{"formula": "the aqueous cleavage of the Si-N bond of Si(NH2)3-NH2 (a cluster model of silicon nitride) by water (helped by H2PO4⁻)", "case": "3 further explicit waters, etchant at 1 mol/L, associative path", "xc": "ωB97M-V/SMD//B3LYP-D4", "remark": "this method missed its lab check", "electronic complexation energy (reactant complex minus separated reactants) [kJ/mol]": -48.3, "electronic energy of TS1 (Si–O bond formation) relative to the isolated reactants [kJ/mol]": -36.6, "electronic energy of the first intermediate (adduct) relative to the separated reactants [kJ/mol]": -92.1, "E_el(TS2, 2 H transfers) − E_el(separated reactants) [kJ/mol]": -59.1, "electronic energy of the adduct intermediate IM2 with respect to the separated reactants [kJ/mol]": -123.0, "electronic energy of TS3 (Si–O bond formation) relative to separated reactants [kJ/mol]": -52.1}
{"formula": "amorphous In-Ga-Zn oxide (In:Ga:Zn = 2:1:1)", "case": "O atom (bonded to 1 In, 1 Ga and 1 Zn; 2.72 Å from the defect) at an O vacancy holding one H (charge -1; as H on metal; the missing O was bonded to 1 In and 2 Ga; nearest metals Ga at 1.9 Å, In at 2.0 Å, Ga at 2.7 Å, Zn at 3.1 Å and Zn at 3.3 Å)", "xc": "HSE06 on r²SCAN geometries", "remark": "such values missed their lab check; a learned potential made the glass; it may ionize in a larger cell; metals trap two of the electrons, and in HSE06 such forms are almost never as stable as charge +1", "¹⁷O quadrupolar coupling constant C_Q [MHz]": 5.33}
{"formula": "gas-phase dissociative electron attachment e⁻ + Mo(acac)2 → Mo(acac)⁻ + acac", "case": "acac: acetylacetonato", "xc": "ωB97M-V//ωB97X-D3(BJ)", "remark": "not checked against measurements; a ground state's spin is unsure; spin-contaminated", "thermochemical threshold at 0 K [eV]": 4.78}
{"formula": "amorphous In-Ga-Zn oxide (In:Ga:Zn = 1:1:2)", "case": "O atom (bonded to 2 In and 2 Zn; 3.60 Å from the defect) at interstitial H (charge -1; as a hydroxyl; nearest metals Zn at 2.3 Å, Zn at 2.4 Å, In at 2.5 Å, Ga at 2.6 Å and Ga at 2.8 Å)", "xc": "HSE06 on r²SCAN geometries", "remark": "such values missed their lab check; a learned potential made the glass; it may ionize in a larger cell; metals trap two of the electrons, and in HSE06 such forms are almost never as stable as charge +1", "¹⁷O quadrupolar coupling constant C_Q [MHz]": -2.19}
{"formula": "gas-phase dissociative electron attachment e⁻ + Mo(NtBu)(NMe2)2 → Mo(NtBu)(NMe2) + NMe2⁻", "xc": "ωB97M-V//ωB97X-D3(BJ)", "remark": "not checked against measurements; a ground state's spin is unsure", "thermochemical threshold at 0 K [eV]": 2.65}
{"formula": "the gas-phase reaction SeHBr → Se + HBr", "xc": "PBE0-D3(BJ)", "remark": "not checked against measurements", "ΔH_298K for the reaction [kJ/mol]": 168.2, "ΔS_rxn at 298 K and 1 bar [J/(mol K)]": 100}
{"formula": "niobium trialuminide (NbAl₃)", "sg": "No. 139", "case": "V_Al–H complex, the lowest of the inequivalent Al sites, H next to 2 Nb and 2 Al, including the vacancy's formation, H taken from H2 gas, removed Al referred to the pure element", "xc": "PBEsol on rescaled r²SCAN geometries", "remark": "not checked against measurements", "solution energy without ZPE correction [eV]": 1.79}
{"formula": "reaction 3 RhF6(g) + 17/2 SiH4(g) → Rh3Si4(s) + 9/2 SiF4(g) + 17 H2(g)", "xc": "r²SCAN+rVV10//rev-vdW-DF2", "remark": "this method missed its lab check, putting depositions too far uphill", "reaction energy from total electronic energies [eV]": -52.70, "reaction free energy ΔG(T = 200 °C, p_i = 1 bar for each gas) [eV]": -57.94, "reaction free energy ΔG(T = 300 °C, p_i = 1 bar for each gas) [eV]": -58.94, "reaction free energy ΔG(T = 400 °C, p_i = 1 bar for each gas) [eV]": -59.98}